Calculated properties

RhSi(110)/InGaAs$_2$(112) [zincblende (110)] stack | r²SCAN+rVV10 | shortest nearest-neighbour distance across the interface 2.31 Å | dipole-induced potential shift at the interface 0.60 eV
TmIn$_3$(100)/Si$_2$CN$_4$(100) stack | r²SCAN+rVV10 | shortest nearest-neighbour distance across the interface 2.15 Å | dipole-induced potential shift at the interface -0.97 eV
Ag(110)/MoO$_3$(100) stack | r²SCAN+rVV10 | shortest nearest-neighbour distance across the interface 2.17 Å | dipole-induced potential shift at the interface -2.42 eV
R-3c Zr3O(0001) on Fm-3m HfO2(111) | r²SCAN+rVV10 | shortest nearest-neighbour distance across the interface 2.08 Å | dipole-induced potential shift at the interface 0.90 eV
TiSi$_2$(010) [Fddd]/tetragonal ZrO$_2$(001) stack | r²SCAN+rVV10 | shortest nearest-neighbour distance across the interface 1.72 Å | dipole-induced potential shift at the interface 0.48 eV
Fm-3m NiSi2(110) on Pm-3m RbCaF3(110) | r²SCAN+rVV10 | shortest nearest-neighbour distance across the interface 1.73 Å | dipole-induced potential shift at the interface 1.10 eV
Ti$_9$Se$_2$(100)/Ba$_2$ZnN$_2$(110) stack | r²SCAN+rVV10 | shortest nearest-neighbour distance across the interface 1.83 Å | dipole-induced potential shift at the interface 1.75 eV
I41/amd Sn(110) on P63mc GaN(10-10) | r²SCAN+rVV10 | shortest nearest-neighbour distance across the interface 2.23 Å | dipole-induced potential shift at the interface 0.10 eV